tetragonal Au2Fe3 (No. 139) | r²SCAN | atomic volume 14.2 Å³ per atom
LiNd4AlO8 (Cmmm) | r²SCAN | atomic volume 12.2 Å³ per atom